Calculated properties

Within HSE, a substitutionally disordered alloy of Bi2Te2Se0.133S0.867 (R-3m, No. 166) is found to have a theoretical band-gap bowing of 0.16 eV. A substitutionally disordered alloy of AgIn(Te0.9Se0.1)2 (I-42d, No. 122) was studied in HSE, where its theoretical band-gap bowing equals 0.38 eV.